DFT results

## LaRhSb in P-62m, No. 189
MACE-MPA-0 (machine-learned potential) results
G_VRH: 29.56 GPa
Hill-averaged Young's modulus: 79.98 GPa
second-order elastic constant C11: 124.7 GPa
second-order elastic constant C12: 73.00 GPa
second-order elastic constant C13: 72.30 GPa
second-order elastic constant C33: 129.8 GPa